Formula, Space group, Functional, Bulk modulus [GPa]
LiAuF₄, "C2/c, #15", r²SCAN, 31